Simulation summary

Compound, Space group, Theory, Remark, Result
SrAuPtSi₂, I-4m2, PET-OMAD-S (machine-learned potential), -, incompressibility 104 GPa
Be₂Pb₅S₄Se₃, R3m, PET-OMat-S (machine-learned potential), doubtful: it relaxed to a cell whose proportions differ from the given one's by over 8%, formation energy -0.4 eV per atom